Compound	Symmetry	Case	Method	Remark	Result
amorphous SiO2 of ordinary density, built by bond switching	-	one H2 molecule, at one cell's lowest site, centred 2.99 Å from the nearest atom of the undisturbed glass, closest contact H to O 2.64 Å	r2SCAN+rVV10	not checked against measurements; the glass is a bond-switching model	solution energy (from the free gas, negative if bound) -0.13 eV; zero-point correction to the solution energy 0.06 eV
Σ57 (871)[-111] symmetric tilt grain boundary in fcc Al	-	-	RPBE	not checked against measurements; the work of separation may be too high; may not be converged; may depend on the cell's size	work of separation 1.51 J/m²
CH$_2$N* dissociation to CH$_2$* + N* at the (0001) surface of ruthenium	-	-	rev-vdW-DF2	-	C-N distance in the transition state (breaking bond) 1.89 Å; magnitude of the transition state's imaginary frequency (rigid slab) 483 cm-1; net Bader charge on the adsorbate in the transition state -0.93 e; zero-point correction to the forward barrier -0.12 eV
bare tetragonal W2N(001), of the β-Mo2N type	-	reaction MoO2Cl2 → MoO2Cl* + Cl*, 1.46 nm² cell	rev-vdW-DF2//r2SCAN+rVV10	not checked against measurements; its electronic state is in doubt; the product is barely a minimum; the slab has a lower form	reaction energy (from the separated reactants to the adsorbed products) -5.62 eV
the reactant complex of the gas-phase abstraction Ir(EtCp)(cod) + OH → Ir(cyclo[CH2CH2CHCHCH2CHCHCH])(EtCp) + H2O	-	doublet; cod: 1,5-cyclooctadiene	PW6B95-D3(BJ)//ωB97X-D3(BJ)	not checked against measurements	enthalpy at 298 K relative to the separated reactants -62.0 kJ/mol
Al(CH$_3$)$_3$I* → Al(CH$_3$)$_2$I* + CH$_3$* on Al-terminated Al$_3$Ta(110)	-	-	RPBE//rev-vdW-DF2	only an estimate, as no saddle converged	activation barrier from the adsorbed reactant 0.45 eV
clean Si(001)-2×1	-	band of the symmetric Ge-H stretch of GeH2 bonded to Ge and Si (one mode per cell) at the reacting site after the step Ge2H6(g) → Ge2H5* + H* (at neighbouring atoms of two dimers in one row (bare Si and bare Si)), 2.4 nm² cell	PBEsol	not checked against measurements; the product may have lower forms; rough, from few k-points	infrared intensity (per cell, summed over both in-plane directions) 44 km/mol
gaseous AuCl(PH3)	-	name: chloro(phosphine)gold	ωB97M-V//ωB97X-D3(BJ)	the ion may have a lower form	root-mean-square radius of the extra electron's orbital in the relaxed anion 2.6 Å
PtCd	P4/mmm	-	RPBE	-	lattice constant a 3.031 Å; lattice constant c 3.917 Å
CCHCHCHCCH$_2$CH$_2$CHO* + O* → CCHCHCHCCH$_2$CH$_2$CO* + OH* on Rh(111)	-	-	r2SCAN+rVV10//rev-vdW-DF2	not checked against measurements; the slab's lower magnetic state isn't used	reaction energy (each species adsorbed separately) -0.44 eV
wurtzite gallium nitride	-	pair made of a Ga monovacancy and a H interstitial defect, in its lowest form at each charge	HSE06	the spin is unsure; not checked against measurements	change in formation energy at a hydrostatic volume change of -1.5% (charge 0) 52 meV; change in formation energy at a hydrostatic volume change of +1.5% (charge 0) -68 meV; change in formation energy at -2% biaxial strain in the (001) plane (charge 0) 64 meV; change in formation energy at +2% biaxial strain in the (001) plane (charge 0) -182 meV; change in formation energy at -1% strain under uniaxial stress along [100] in the most favourable orientation (charge 0) 9 meV; change in formation energy at +1% strain under uniaxial stress along [100] in the most favourable orientation (charge 0) -30 meV
HF-mediated Si–N bond cleavage in the SiF$_3$-NH$_2$ cluster model of SiN_x in water	-	3 further explicit waters, etchant at 1 mol/L, an alternative to the lowest path found, associative path	r2SCAN-D4/SMD//B3LYP-D4	this method missed its lab check; a structure keeps a stray imaginary mode; ωB97M-V's Si-N barriers are far below those from measured etch rates	Gibbs energy barrier at 25 °C (largest rise from the reactants or any minimum reached first) 67.9 kJ/mol
[Ru(SO$_4$)(H$_2$O)$_5$]⁺(aq)	-	octahedral, doublet, ligand bound by 1 sulfuryl O; ligand, in any protonation state: sulfate	ωB97M-V/SMD//B3LYP-D4 with no outer waters	-	HOMO energy -10.056 eV; LUMO energy (may be a diffuse state) -1.352 eV; continuum solvation energy -562.6 kJ/mol; dipole moment (about the center of mass) 28.18 D
RhAl (rhodium aluminide)	#221	stoichiometric crystal	PBEsol + transition-state theory with r2SCAN vibrations	the same calculation in r2SCAN missed its lab check on diffusion in compounds; a lower path may exist	Arrhenius activation energy at 300 °C of the net-transport (not tracer) diffusivity of whole formula units 4.00 eV; log10 of the net-transport (not tracer) diffusivity of whole formula units in cm²/s at 100 °C -55.9; log10 of the net-transport (not tracer) diffusivity of whole formula units in cm²/s at 300 °C -37.1; log10 of the net-transport (not tracer) diffusivity of whole formula units in cm²/s at 400 °C -31.8
regular Ge-O bond near the interface of GeO2 on Ge(001)	-	1.4 Å into the amorphous GeO2 from interface 1, total charge 0, reaction: Ge-O + HF → Ge-F + H-O	r2SCAN+rVV10 + transition-state theory with a kT/h prefactor	one path at one site in one model; may include a change elsewhere in the stack; the bonds that change differ from those named; more than one step, with one saddle converged; not checked against measurements	log10 of the zero-point-corrected reverse rate per second (at 125 °C) 6.1; log10 of the zero-point-corrected reverse rate per second (at 400 °C) 9.1
the reaction Ir(Me-amd)(CO)2* → Ir(Me-amd)(CO)* + CO* on Al/Ir-terminated IrAl(110)	-	Me-amd: N,N'-dimethylacetamidinate	harmonic transition-state theory on r2SCAN+rVV10//rev-vdW-DF2	the same calculation in rev-vdW-DF2 missed its lab check on barriers	log10 of the forward rate constant in s⁻¹ (200 °C) 10.2; log10 of the forward rate constant in s⁻¹ (300 °C) 10.9; log10 of the forward rate constant in s⁻¹ (400 °C) 11.3; log10 of the backward rate constant in s⁻¹ (300 °C, per site at unit coverages) 2.1; log10 of the reaction probability per collision from the gas (300 °C) 0.0
antipolar Pbca phase of HfO$_2$ with Mg substituted on 3.12% of the cation sites and 1.56% of the O sites vacant for charge compensation	-	clamped to the polar phase's (111) plane at -3% biaxial strain, in its own lowest orientation, one quasi-random Hf31MgO63 cell	r²SCAN	not checked against measurements	energy relative to the polar Pca21 film -23.4 meV per formula unit
*NH$_2$NH → *NHNH + *H on the Hf/N-terminated HfN(100) facet	-	-	RPBE//rev-vdW-DF2	not checked against measurements; the program warned about an electronic state	reaction energy (each species adsorbed separately) -0.38 eV
a-WO$_3$ vs. a-HfO$_2$ substrate pair (the former modeling W native oxide with 4.1 OH/nm², the latter with 6.7 OH/nm²)	-	initial uptake of MoO2Cl2 after the inhibitor (dimethylamino)trimethylsilane (100 Pa; a layer with a one-molecule gap in each cell wherever it stays), precursor at 10 Pa	transition-state theory on rev-vdW-DF2//r2SCAN+rVV10 (no better than guessing on published processes)	this method missed its lab check on sticking probabilities; first steps on ideal surfaces, not a film's selectivity; one patch of a glass that a learned potential made; this approach missed its lab check on selectivity; uptake on oxidised W may be too low	log10 of the uptake rate on oxidised W over that on HfO2 (250 °C) -12.0
layered hexagonal (held flat) ZnO with Cd on 33.3% of the cation sites	-	stress-free, one quasi-random Zn32Cd16O48 cell	PBEsol	not checked against measurements	lattice constant a 3.544 Å; lattice constant c 4.611 Å
slab model of the orthorhombic Pca21 HfO$_2$ (011) surface (free-standing, 8 cation layers)	-	polar axis c, with 4 H2O taken up on each face per 37 Å² cell	LDA on r2SCAN+rVV10 geometries	not checked against measurements; includes the effect of the field from its faces' net charge	excess energy per surface area (mean of both faces, relative to the crystal and free H2O at 0 K) -0.836 J/m²; energy relative to the bulk monoclinic (P21/c) phase and free H2O at 0 K -193.8 meV per cation
the gas-phase reaction YCp2(OMe) → YCp2 + OMe	-	-	a collision-limit estimate on PBE0-D3(BJ)	not checked against measurements	log10 of an upper bound on the high-pressure rate constant in s⁻¹ (200 °C) -32.3; log10 of an upper bound on the high-pressure rate constant in s⁻¹ (300 °C) -23.5; log10 of an upper bound on the high-pressure rate constant in s⁻¹ (400 °C) -17.3
amorphous 1:4:1 indium-gallium-zinc oxide	-	O atom (neighbours Ga at 1.85 Å (which has 4 O), Ga at 1.87 Å (4 O), Zn at 1.97 Å (5 O); 2.51 Å from the defect) at interstitial H (charge -1; as H on metal; nearest metals Ga at 1.6 Å, Zn at 2.5 Å, Ga at 2.7 Å, In at 2.9 Å and In at 3.3 Å)	HSE06 ΔSCF on r2SCAN geometries	not checked against measurements; a learned potential made the glass; usually not the lowest form at this charge; without the cell's charged background, about 0.2 eV higher per unit of positive charge	core-level O 1s binding-energy shift (relative to its element's mean in the defect-free film) 0.28 eV
C_i near the SiO$_2$/4H-SiC interface, polar (0001) and (000-1) faces	-	2.2 Å into the amorphous SiO2 from interface 2, the C face, (000-1), of 4H-SiC against SiO2, bonded to 2 O + 1 Si at charge +2, bonded to 1 O + 2 Si at charge -2	HISS	one site in one model; shallow levels aren't counted; includes a wider rearrangement of the stack	stable charge with the Fermi level at the VBM of 4H-SiC 2 e; stable charge with the Fermi level at the CBM of 4H-SiC -1 e